Computed values

HSE06 on r2SCAN geometries predicts that a Zn atom (bonded to 4 O; 3.41 Å from the defect) at an O vacancy (charge +2; the missing O was bonded to 2 Ga and 1 Zn; nearest metals Ga at 2.3 Å, Ga at 2.5 Å, Ga at 2.6 Å, Zn at 3.1 Å and Ga at 3.4 Å) in amorphous gallium-zinc oxide (2:1 Ga:Zn) (remark: such values missed their lab check; a learned potential made the glass) has a ⁶⁷Zn C_Q of 10.5 MHz.